Simulation summary

Task: estimate the SCAN result for GaAl5PAs5 (P3m1) (remark: doubtful).
Answer: electron effective mass 0.14 electron masses

Task: estimate the DFT (r2SCAN) result for Fe3Ti2Si (P-3m1).
Answer: electron effective mass 0.67 electron masses